formula; symmetry; theory; volume [Å³/atom]
Mg2SeTe; P3m1; GGA-PBEsol; 29.6